Computed values

Q: What does DFT-PBEsol give for V₇Co₆ intermetallic (R3̄m, no. 166)?
A: The volume is 12 Å³ per atom.